(100) Pt7AlGe2 surface in I4/mmm, d_slab = 7.9 Å by r2SCAN meta-GGA → computed band gap E_g 0.00 eV
(101) ZrW4Mo5 surface in P4/mmm, d_slab = 9.3 Å by HSE06 hybrid DFT → computed band gap E_g 0.00 eV
(010) RuNi5 surface in Pmmn, d_slab = 11.2 Å by HSE06 hybrid DFT → computed band gap E_g 0.00 eV
Ti3S4Te2 in C2/m by HSE06+D3(BJ) → computed band gap E_g 0.00 eV
Hf2ScRu4In in P2/m by DFT (PBEsol) → computed band gap E_g 0.00 eV
(010) HfNb2TiO8 surface in Imm2, d_slab = 10.1 Å by HSE06 hybrid DFT → computed band gap E_g 0.00 eV
(11-20) TlCrVI6 surface in P312, d_slab = 3.5 Å by HSE06 hybrid DFT (remark: doubtful: a label or description may not fit the structure that was computed) → computed band gap E_g 2.55 eV
In2Sb2Se3Te3 in C2/m, sheet, 1 layer by MVS → computed band gap E_g 0.00 eV